DFT results

* MgZrTi2N (space group P4/mmm): DFT (r2SCAN) EFG Vzz (Mg) 0.24 ×10²¹ V/m², ηQ(Mg) 0.00, magnitude of CQ(Mg) 1.16 MHz, highest nuclear quadrupole resonance frequency of magnesium 0.349 MHz, EFG Vzz (Zr) -11.5 ×10²¹ V/m², ηQ(Zr) 0.00
* CuGaNiZr (space group F-43m, no. 216): DFT (r2SCAN) bulk modulus 156 GPa
* CoCr2Mn (space group Pmmm, no. 47): DFT (r2SCAN) EFG Vzz (Mn) 2.26 ×10²¹ V/m², ηQ(Mn) 0.86, magnitude of CQ(Mn) 18.0 MHz, highest nuclear quadrupole resonance frequency of manganese 4.87 MHz, EFG Vzz (Co) 1.66 ×10²¹ V/m², ηQ(Co) 0.38
* CuGa2Mg (space group R3m, no. 160): DFT (r2SCAN) magnitude of CQ(Cu) 9.04 MHz, highest nuclear quadrupole resonance frequency of copper 4.52 MHz
* Ba2Se3S (space group P1): r2SCAN+rVV10 stiffness coefficient c11 46.9 GPa, stiffness coefficient c12 24.4 GPa, stiffness coefficient c13 30.1 GPa, stiffness coefficient c22 70.6 GPa, stiffness coefficient c23 25.7 GPa, stiffness coefficient c33 54.1 GPa
* Cr2O7Ti2 (space group C2/m, no. 12): r2SCAN+U shifted to the HSE06 gap optical absorption edge at 1 μm⁻¹ (direct transitions only) 4.08 eV, calculated onset–gap separation (E_onset − E_gap) 0.27 eV, optical absorption edge at 10 μm⁻¹ (direct transitions only) 4.28 eV, direct contribution to the absorption coefficient at 589 nm 0.00 per μm, ideal solar cell efficiency for a 0.5 μm thick absorber with direct absorption only 0.0 %
* RuZn7 (space group Fm-3m, no. 225): DFT (r2SCAN) mean atomic volume 14 Å³/atom
* CaCuSn2 (space group Immm, no. 71): DFT (r2SCAN) nearest-neighbour Cu–Sn distance 2.57 Å, nearest-neighbour Ca–Sn distance 3.15 Å
* BiIMgSe2 (space group C2/m, no. 12): r2SCAN+rVV10 nearest-neighbour Mg–Se distance 2.68 Å, nearest-neighbour Bi–Se distance 2.71 Å, nearest-neighbour Mg–I distance 2.87 Å
* FeCuZn2 (space group P4/mmm): DFT (r2SCAN) bulk modulus 133 GPa
* Rb3Sc2Se6Ti (space group C2/m, no. 12): r2SCAN+rVV10 conduction-band effective mass 1.30 m_e
* CaNi3P2 (space group C2/m, no. 12): DFT (r2SCAN) lightness in the CIE L*a*b* color space 75, CIE 1976 a* coordinate 0.00, CIELAB b* (+ yellow, − blue) 6, metric chroma C*ab 6
* Ra4NiRe2O12 (space group R-3m): r2SCAN+U effective DOS Nv (T = 300 K) 6.6e+20 per cm³, energy offset ΔE to the next same-spin valence band 0.00 eV, absolute energy difference between the majority- and minority-spin VBMs 0.01 eV
* Cl6KLaPu (space group P-31c, no. 163): r2SCAN+U K 3p orbital occupancy per atom 5.9, VBM-referenced center of mass of the occupied K 3p partial DOS -15.54 eV, La 5d orbital occupancy per atom 1.2, VBM-referenced center of mass of the occupied La 5d partial DOS -5.94 eV, La 4f orbital occupancy per atom 0.2, VBM-referenced center of mass of the occupied La 4f partial DOS -4.52 eV
* Br5CdGeTl (space group C2/c, no. 15): r2SCAN+rVV10 Tl 6s orbital occupancy per atom 2.0, VBM-referenced center of mass of the occupied Tl 6s partial DOS -4.00 eV, Tl 6p orbital occupancy per atom 0.8, Cd 4d orbital occupancy per atom 10, VBM-referenced center of mass of the occupied Cd 4d partial DOS -8.14 eV, Ge 4s orbital occupancy per atom 2.0
* Ba2In3Sn (space group Cm): DFT (r2SCAN) bulk modulus 33 GPa